Calculated properties

crystal & space group & case & method & remark & result \\
\hline
Fe2CoNi3 & #65 & (100) surface, slab thickness = 6.9 Å & r2SCAN & - & density of electronic states g(E) within roughly 0.2 eV on either side of the Fermi level 0.730 states/eV per atom; largest on-site spin moment 3.252 μB \\
MgYAl4 & - & (100) film, about 9 Å thick ({11-20} on the underlying hexagonal axes), with Zn for the outermost Mg & HSEsol & doubtful & density of electronic states g(E) within roughly 0.2 eV on either side of the Fermi level 0.339 states/eV per atom \\
Zr2Co2Al & Immm & - & PBEsol & - & density of electronic states g(E) within roughly 0.2 eV on either side of the Fermi level 0.948 states/eV per atom \\
CoPt2Al4 & #166 & (10-11) surface, slab thickness = 10.7 Å & r2SCAN+rVV10 & - & density of electronic states g(E) within roughly 0.2 eV on either side of the Fermi level 0.199 states/eV per atom \\